Simulation summary

| crystal | case | functional | remark | reaction energy per added molecule (on going from 2.33 to 3.11 per nm², negative if favourable) [eV] |
|---|---|---|---|---|
| adsorbate-free rutile-type SnO2(110) | ordered monolayer of the phosphonic acid C12H27O3P (R-PO(OH)2 → RPO3H* + H*, R = dodecyl, H* on a surface anion) | r2SCAN+rVV10 on rev-vdW-DF2 geometries | not checked against measurements; sensitive to the slab's thickness; a small difference, which magnifies errors; at one density or more, a proton has passed between the heads, so the equation gives their average form; at one density or more, protons moved, so the layer isn't quite the equation's product | -3.1 |